{"compound": "SnGa₂Te", "space_group": "I4̄2d", "system": "(110) surface plane, thickness t = 10.9 Å", "method": "HLE16", "ionization potential [eV]": 5.46}
{"compound": "InCu₂Hf", "space_group": "Fm3̄m", "system": "(110) surface plane, thickness t = 8.9 Å", "method": "LDA", "work function φ [eV]": 4.77}
{"compound": "CuSrSi₃", "space_group": "I4mm", "system": "neutral Sr vacancy, 25-atom host supercell", "method": "mBEEF", "electronic DOS in a window of about ±0.4 eV centered on the Fermi energy [states/eV per atom]": 0.269}
{"compound": "B-type Eu₂O₃", "system": "La substituting for Eu (site 3 of 3), 1/12 substitution", "method": "GGA-PBEsol", "electronic DOS in a window of about ±0.4 eV centered on the Fermi energy [states/eV per atom]": 1.849, "electron spin polarization in an energy window around EF [%]": 100, "net spin magnetization integrated over the cell [μB]": 66, "largest single-site spin moment (m_max) [μB]": 6.092}